* HF-treated Al₂O₃(0001) (alpha phase, bare before treatment, 2.9 molecules adsorbed per nm²), periodic surface cell, 1.37 nm² in area: r2SCAN+rVV10 highest occupied energy level in the top half of the slab with respect to vacuum -8.34 eV, local LUMO energy in the slab's upper half (vacuum level as zero) -2.73 eV
* diffusion of Au along the Ir(111)–α-quartz SiO₂(0001) coincidence boundary, SiO₂ being O-terminated, lattices matched 13:4 by surface cells, in-plane rotation 13.9°, SiO₂ lattice strained to fit by -0.4% and -0.4%: RPBE (remark: the same calculation in r2SCAN missed its lab check; an idealized interface) Au_Ir–V_Ir pair migration barrier along [1̄01] 2.98 eV, Au_Ir–V_Ir pair migration barrier along [12̄1] 2.98 eV
* reaction Ru(tmm)(CO)3* → Ru(CH2C(CH)CH2)(CO)3* + H* on Al-terminated RuAl(100) precovered with 14.9 Al per nm², 1.61 nm² cell, tmm: trimethylenemethane: RPBE//rev-vdW-DF2 (remark: the surface itself rearranges; an adsorbed state may be short-lived; the layer is metastable; a lower path, on which other bonds change too, may exist; the reactant is unbound in this method, so this means little) Ea from the adsorbed reactant 0.77 eV
* a-InGaO (In:Ga = 2:1), O atom (bonded to 3 In and 1 Ga; 3.31 Å from the defect) at an O vacancy (charge +2; the missing O was bonded to 4 In; nearest metals In at 2.2 Å, In at 2.3 Å, In at 2.3 Å, In at 2.5 Å and In at 3.6 Å): DFT-r2SCAN (remark: such values missed their lab check; a learned potential made the glass; the sign means little, as η is near 1) C_Q (e²qQ/h) of ¹⁷O 2.12 MHz, electric-field-gradient (EFG) asymmetry η 0.99
* Ca-doped zincblende GaN (18.8% cation substitution) with charge-compensating vacancies on 6.25% of the N sites, unstressed, disorder represented by a single Ga₃₉Ca₉N₄₅ quasirandom cell: r2SCAN+rVV10 mean Bader charge on Ga atoms 1.59 e, mean Bader charge on Ca atoms 1.43 e, mean Bader charge on N atoms -1.66 e
* clean AlAs(001)-c(4×4)β surface, reaction Al(CH3)3(g) → Al(CH3)2* + CH3* (dissociative adsorption) at the two atoms of one dimer (bare As and bare As), dimer in the middle of its block, 1.28 nm² surface cell: HSE06-D3(BJ)//r2SCAN+rVV10 (remark: r2SCAN+rVV10 missed its lab check on barriers) reaction barrier with respect to the adsorbed initial state 1.38 eV, transition-state energy relative to the separated reactants 0.57 eV, reverse barrier height 2.01 eV, overall energy barrier (largest rise from any state to a subsequent one) 1.38 eV
* a Si vacancy near the interface of SiO2 on 4H-SiC(1-100), 2.8 Å into the 4H-SiC from interface 1, at a site bonded to 4 C: DFT-HSE06 (remark: one site in one model; shallow levels aren't counted; the defect moves or rebonds away from this site) stable charge state in the p-type limit (EF at the top of the 4H-SiC valence band) 2 e, most stable charge state when EF lies at the CBM of 4H-SiC -3 e
* InGaAs₂, primary knock-on indium atom, CuAu-ordered zinc blende, PKA bonded to 4 As, 144-atom supercell, 0 K, recoil ≈3° off [1̄1̄1̄], 67° from the nearest bond direction, impact parameter 2.1 Å to the As atom 4.3 Å ahead, single trajectory at E_PKA = 9.09 eV: r2SCAN molecular dynamics (remark: may be off, as a trajectory didn't conserve energy well) potential energy increase ΔU with respect to the ideal lattice after 840.73 fs 5.89 eV
* MnCl2(10-14), reaction Mn(CH3CN)* + 2 Cl* → Mn vacancy + MnCl2(CH3CN)(g) at a top Mn atom (originally bonded to 5 Cl), 1.58 nm² cell: RPBE//r2SCAN+rVV10 (remark: not checked against measurements) desorption energy (E_des) of the etch product 0.80 eV
* adsorbed SiH₂I₂ on Si-terminated NiSi₂(111) carrying 8.7 pre-adsorbed Cl per nm², slab area 1.15 × 10⁻¹⁴ cm² per cell: optB88-vdW//rev-vdW-DF2 (remark: the same calculation in rev-vdW-DF2 missed its lab check on clean surfaces; the surface itself rearranges) adsorption energy, with more negative values meaning stronger binding -0.51 eV, adsorption energy penalty vs. the clean surface (positive = weaker binding) 0.14 eV
* 3C-SiC (space group F-43m), Au on Si's site, 3C polytype, charge +1, spin 1, about C1 symmetry, nucleus: C with 3 Si at 1.86 to 1.89 Å and 1 Au at 2.11 Å, 3.46 Å from the atom with the most spin: DFT-HSE06 (remark: the ground state is unsure) ¹³C hyperfine tensor eigenvalue with the smallest absolute value -1.59 MHz, middle principal component of the carbon-13 HFC tensor (ordered by magnitude) 2.62 MHz, A(¹³C) principal value (largest in magnitude) 46.0 MHz, part of the ¹³C hyperfine constant a_iso due to core-electron spin polarization -19.3 MHz
* reaction Si₃H₈* → SiH₃SiH₂* + SiH₃* on Si-terminated TaSi₂(101̄2) precovered with 3.9 N(CH₃)₂ per nm², slab area 1.53 × 10⁻¹⁴ cm² per cell: harmonic transition-state theory on optB88-vdW//rev-vdW-DF2 (remark: the same calculation in rev-vdW-DF2 missed its lab check on clean surfaces' barriers; an adsorbed state may be short-lived; it may split as it lands; the surface itself rearranges; the layer rearranges into a higher form than its reference, and a lower one may exist; only an estimate, as no saddle converged) log10 of the forward rate constant in s⁻¹ at 200 °C -5.2, log10 of the forward rate constant in s⁻¹ at 300 °C -2.7, log10 of the forward rate constant in s⁻¹ at 400 °C -0.8